According to PBEsol ΔSCF on HSE06 geometries, an O atom (bonded to 3 Si at 1.72 to 1.83 Å; 4.4 Å from the defect's centre; 3.5 Å into the amorphous SiO2 from the interface at the C face (000-1) of 4H-SiC) at an O vacancy (charge +2; 4.3 Å into the amorphous SiO2 from the interface at the C face (000-1) of 4H-SiC) in a stack of SiO$_{2}$/4H-SiC structure (polar faces) after nitridation (remark: atoms' shifts narrowly missed their lab check; one small model of the interface; atoms move off their sites) has a core-level O 1s binding-energy shift (relative to the same atom without the defect) of 3.21 eV, an initial-state part of the O 1s shift (relative to the same atom without the defect) of 3.61 eV and a final-state (screening) part of the O 1s shift (relative to the same atom without the defect) of -0.40 eV.
At the r2SCAN ΔSCF on r2SCAN+rVV10 geometries level, an O atom (bonded to H and C, and to Hf of the surface; donating an H bond to O) of intact adsorbed iPrOH on fluorinated (001) surface of monoclinic HfO$_{2}$ with a bridging F coverage of 7.6 nm⁻² (θ = 0.95 nm⁻²) (remark: not checked against measurements; one of several forms of this termination; the surface is metastable, as it has a lower form) shows a core-level O 1s binding-energy shift (relative to O bonded to H and C in gaseous iPrOH) of 0.37 eV, an initial-state part of the O 1s shift (relative to O bonded to H and C in gaseous iPrOH) of 2.21 eV and a final-state (screening) part of the O 1s shift (relative to O bonded to H and C in gaseous iPrOH) of -1.84 eV.
At the r2SCAN ΔSCF on r2SCAN+rVV10 geometries level, an O atom (bonded to 2 Si of the surface) of reacted SOCl2 (split into Cl2S (with no bond to the surface) and O (on Si)) on Si(100)-(2×1), with one Cl on each dimer atom (coverage 0.85 per nm²) (remark: not checked against measurements; other products may be lower) shows a core-level O 1s binding-energy shift (relative to O bonded to S in gaseous SOCl2) of -2.12 eV, an initial-state part of the O 1s shift (relative to O bonded to S in gaseous SOCl2) of -0.25 eV and a final-state (screening) part of the O 1s shift (relative to O bonded to S in gaseous SOCl2) of -1.87 eV.
At the PBEsol ΔSCF on r2SCAN geometries level, an O atom (bonded to 2 Si at 1.64 to 1.75 Å and 1 Ti at 2.18 Å; 3.3 Å from the defect's centre; 2.1 Å into the amorphous SiO2 from the electrode's outer plane) at F on O's site (2.0 Å into the amorphous SiO2 from the electrode's outer plane) in a stack of amorphous SiO$_{2}$ sandwiched between TiN(001) electrodes with 1.7 additional O atoms/nm² (remark: atoms' shifts narrowly missed their lab check; one small model of the interface) shows a core-level O 1s binding-energy shift (relative to the same atom without the defect) of -0.75 eV, an initial-state part of the O 1s shift (relative to the same atom without the defect) of -0.42 eV and a final-state (screening) part of the O 1s shift (relative to the same atom without the defect) of -0.33 eV.
At the HSE06 ΔSCF on r2SCAN geometries level, an O atom (neighbours Ga at 1.86 Å (which has 4 O), In at 2.05 Å (4 O), In at 2.37 Å (6 O); 2.42 Å from the defect) at an O vacancy (charge 0; the missing O was bonded to 2 In and 1 Ga; nearest metals In at 1.6 Å, Ga at 1.6 Å, In at 2.3 Å, In at 3.2 Å and Ga at 3.5 Å) in amorphous In-Ga-O with In:Ga = 3:1 (remark: not checked against measurements; a learned potential made the glass) shows a core-level O 1s binding-energy shift (relative to its element's mean in the defect-free film) of 0.23 eV.
At the LAK ΔSCF on r2SCAN geometries level, an O atom (of a hydroxyl; neighbours In at 2.14 Å (which has 5 O), In at 2.27 Å (6 O), In at 2.42 Å (6 O); H at 1.015 Å; 1.02 Å from the defect) at interstitial H (charge +1; as a hydroxyl; nearest metals In at 2.5 Å, In at 2.6 Å, In at 2.7 Å, In at 2.8 Å and In at 2.9 Å) in amorphous In2O3 (remark: a learned potential made the glass; without the cell's charged background, about 0.2 eV higher per unit of positive charge) shows a core-level O 1s binding-energy shift (relative to its element's mean in the defect-free film) of 1.83 eV.
According to r2SCAN ΔSCF, an O atom (neighbours Zn at 1.89 Å (which has 4 O), Ga at 1.90 Å (5 O), Ga at 1.99 Å (3 O); 3.13 Å from the defect) at an O vacancy holding one H (charge -1; as H on metal; the missing O was bonded to 2 Ga and 1 Zn; nearest metals Ga at 1.5 Å, Ga at 1.6 Å, Zn at 2.0 Å, Ga at 3.5 Å and Zn at 3.5 Å) in a-In–Ga–Zn–O with cation ratio In:Ga:Zn = 1:3:2 (remark: not checked against measurements; a learned potential made the glass; metals trap two of the electrons, and in HSE06 such forms are almost never as stable as charge +1; without the cell's charged background, about 0.2 eV higher per unit of positive charge) has a core-level O 1s binding-energy shift (relative to its element's mean in the defect-free film) of -0.76 eV.
At the PBEsol ΔSCF on r2SCAN geometries level, an O atom (bonded to 3 Hf at 2.01 to 2.12 Å; 2.9 Å from the defect's centre; 3.4 Å into the monoclinic HfO2(001) from the electrode's outer plane) at N on O's site (1.7 Å into the monoclinic HfO2(001) from the electrode's outer plane) in a stack of monoclinic HfO$_{2}$(001) sandwiched between Ti$_{3}$AlC(001) electrodes (remark: atoms' shifts narrowly missed their lab check; one small model of the interface; atoms move off their sites; the stack's own moments are left out; the shift's zero is unsure by a few tenths of an eV) shows a core-level O 1s binding-energy shift (relative to the mean line 3 to 5.5 Å from the metal in the monoclinic HfO2(001) without the defect) of -0.52 eV, an initial-state part of the O 1s shift (relative to the mean line 3 to 5.5 Å from the metal in the monoclinic HfO2(001) without the defect) of -0.38 eV and a final-state (screening) part of the O 1s shift (relative to the mean line 3 to 5.5 Å from the metal in the monoclinic HfO2(001) without the defect) of -0.14 eV.
At the LAK ΔSCF on r2SCAN geometries level, an O atom (neighbours Ga at 1.86 Å (which has 4 O), Zn at 1.91 Å (4 O), Zn at 2.00 Å (4 O), Zn at 2.14 Å (5 O); 3.31 Å from the defect) at an O vacancy with one H 3.7 Å away (charge -1; as H on metal; the missing O was bonded to 1 Ga and 3 Zn; the metals nearest to the vacant site are Ga at 1.3 Å, Ga at 1.7 Å, Zn at 2.3 Å, Zn at 3.3 Å and Zn at 3.4 Å) in amorphous In-Ga-Zn oxide (In:Ga:Zn = 1:3:6) (remark: not checked against measurements; a learned potential made the glass; metals trap two of the electrons, and in HSE06 such forms are almost never as stable as charge +1; without the cell's charged background, about 0.2 eV higher per unit of positive charge) shows a core-level O 1s binding-energy shift (relative to its element's mean in the defect-free film) of -0.03 eV.
According to LAK ΔSCF on r2SCAN geometries, an O atom (neighbours Ga at 1.86 Å (which has 4 O), Zn at 1.96 Å (4 O), Zn at 2.04 Å (4 O), Zn at 2.05 Å (2 O); 2.43 Å from the defect) at an O vacancy with one H 2.6 Å away (charge -1; as H on metal; the missing O was bonded to 1 Ga and 2 Zn; the metals nearest to the vacant site are Zn at 1.4 Å, Zn at 1.5 Å, Zn at 1.8 Å, Ga at 2.5 Å and Zn at 2.9 Å) in amorphous Ga-Zn-O with Ga:Zn = 1:5 (remark: not checked against measurements; a learned potential made the glass; it may ionize in a larger cell; metals trap two of the electrons, and in HSE06 such forms are almost never as stable as charge +1; without the cell's charged background, about 0.2 eV higher per unit of positive charge) has a core-level O 1s binding-energy shift (relative to its element's mean in the defect-free film) of 0.93 eV.
At the HSE06 ΔSCF on r2SCAN geometries level, an O atom (neighbours Ga at 1.95 Å (which has 3 O), In at 2.14 Å (5 O), In at 2.15 Å (6 O), In at 2.36 Å (6 O); 3.03 Å from the defect) at an O vacancy holding one H (charge +1; as H on metal; the missing O was bonded to 1 In, 1 Ga and 2 Zn; nearest metals Ga at 1.9 Å, Zn at 2.3 Å, In at 2.5 Å, Zn at 2.6 Å and Ga at 3.2 Å) in a-In–Ga–Zn–O with cation ratio In:Ga:Zn = 3:2:1 (remark: not checked against measurements; a learned potential made the glass; includes a lasting rearrangement of the glass; without the cell's charged background, about 0.2 eV higher per unit of positive charge) shows a core-level O 1s binding-energy shift (relative to its element's mean in the defect-free film) of 0.82 eV.
At the HSE06 ΔSCF on r2SCAN+rVV10 geometries level, an O atom (in C8H19N2OW; bonded to H and W; accepting an H bond from O) of the adsorbed product of the step O-W(NtBu)2(NMe2)* + H2O → O-W(NtBu)2(OH)* + HNMe2 (earlier: W(NtBu)2(NMe2)2 binds at O-H and loses NMe2 as HNMe2) on a-InGaZnO$_{4}$ (6.9 OH/nm²) (θ = 0.86 nm⁻²) (remark: not checked against measurements; one small patch, and a learned potential made the glass; the surface is metastable, as it has a lower form; the product may have lower forms) shows a core-level O 1s binding-energy shift (relative to O bonded to 2 H in gaseous H2O) of -3.29 eV.
According to LAK ΔSCF on r2SCAN geometries, an O atom (neighbours Ga at 2.04 Å (which has 5 O), In at 2.14 Å (5 O), In at 2.26 Å (6 O), In at 2.26 Å (5 O); 2.24 Å from the defect) at an O vacancy (charge +2; the missing O was bonded to 3 In and 1 Ga; nearest metals In at 2.3 Å, In at 2.3 Å, Ga at 2.5 Å, In at 2.9 Å and Ga at 3.6 Å) in amorphous In-Ga-O with In:Ga = 1:2 (remark: not checked against measurements; a learned potential made the glass; includes a lasting rearrangement of the glass; without the cell's charged background, about 0.2 eV higher per unit of positive charge) has a core-level O 1s binding-energy shift (relative to its element's mean in the defect-free film) of 0.58 eV.
According to HSE06 ΔSCF on r2SCAN+rVV10 geometries, an O atom (bonded to 2 H, and to Ge of the surface) of intact adsorbed H2O on adsorbate-free Ge(100) with buckled Ge-Ge dimers in a p(2×2) arrangement (θ = 0.78 nm⁻²) (remark: not checked against measurements) has a core-level O 1s binding-energy shift (relative to O bonded to 2 H in gaseous H2O) of -0.84 eV.
According to PBEsol ΔSCF on HSE06 geometries, an O atom (bonded to 1 H at 1.00 Å, 1 Hf at 2.22 Å and 2 In at 2.31 to 2.35 Å; bonded to the added H; 0.7 Å into the amorphous In2O3 from the interface) at interstitial H (charge +1; 1.0 Å into the amorphous In2O3 from the interface) in a stack of a-HfO$_{2}$/a-In$_{2}$O$_{3}$ stack (remark: atoms' shifts narrowly missed their lab check; one small model of the interface) has a core-level O 1s binding-energy shift (relative to the mean line inside the amorphous In2O3 without the defect) of 1.29 eV, an initial-state part of the O 1s shift (relative to the mean line inside the amorphous In2O3 without the defect) of 0.57 eV and a final-state (screening) part of the O 1s shift (relative to the mean line inside the amorphous In2O3 without the defect) of 0.72 eV.
At the PBEsol ΔSCF on HSE06 geometries level, an O atom (bonded to 1 H at 1.05 Å and 2 Si at 1.72 Å; bonded to the added H; 4.2 Å into the amorphous SiO2 from the interface) at interstitial H (charge +1; 4.8 Å into the amorphous SiO2 from the interface) in a stack of SiO$_{2}$ on (001) silicon under 1.5% in-plane biaxial compression (remark: atoms' shifts narrowly missed their lab check; one small model of the interface) shows a core-level O 1s binding-energy shift (relative to the mean line inside the amorphous SiO2 without the defect) of 2.62 eV, an initial-state part of the O 1s shift (relative to the mean line inside the amorphous SiO2 without the defect) of 2.80 eV and a final-state (screening) part of the O 1s shift (relative to the mean line inside the amorphous SiO2 without the defect) of -0.18 eV.